Calculations on Al(CH3)3* on CH3-precovered Ru(0001), 5.9 CH3 nm⁻² (in-plane cell area 1.02 nm²) with rev-vdW-DF2 (remark: this method missed its lab check on clean surfaces; the layer rearranges into a higher form than its reference, and a lower one may exist; an adsorbed state may be short-lived) yield an adsorption energy penalty vs. the clean surface (positive = weaker binding) of 0.72 eV.
With r2SCAN+rVV10//rev-vdW-DF2, we obtain for CH3OH adsorbed on the Mo(110) surface with 2.3 preadsorbed Cp ligands per nm² (in-plane cell area 1.75 nm²) (remark: the same calculation in rev-vdW-DF2 missed its lab check on clean surfaces; the clean surface's cell may differ in width) an adsorption energy penalty vs. the clean surface (positive = weaker binding) of 0.12 eV.
Calculations on atomic O adsorbed on Rh(111) precovered with 5.1 O per nm² (1.57 nm² cell) with RPBE//rev-vdW-DF2 (remark: the same calculation in rev-vdW-DF2 missed its lab check on clean surfaces; the clean surface's cell may differ in width) yield an adsorption energy penalty vs. the clean surface (positive = weaker binding) of 0.56 eV.
Calculations on NH2 adsorbed on a (111) iridium surface already carrying 3.1 acetylacetonate groups per square nanometer (1.61 nm² cell, acac: acetylacetonate) with rev-vdW-DF2 (remark: this method missed its lab check on clean surfaces; the layer rearranges into a lower form than its reference; the layer has a lower arrangement that the search missed; the search may have missed a lower arrangement of the layer; the clean surface's cell may differ in width) yield an adsorption energy penalty vs. the clean surface (positive = weaker binding) of 0.77 eV.